Simulation summary

Within DFT (r2SCAN), the Ta-Cl pair (Ta<sub>W</sub>–Cl<sub>S</sub>) in 2H-WS<sub>2</sub> (2H polytype, at the measured lattice, charge 0) (remark: such values missed their lab check, which had only other elements) is found to have a S 2p binding-energy shift from the defect-free crystal in the initial-state approximation (average of 2 atoms 4.1 Å from the defect center) of 0.07 eV and a W 4f binding-energy shift from the defect-free crystal in the initial-state approximation (average of 2 atoms 4.1 Å from the defect center) of -0.13 eV.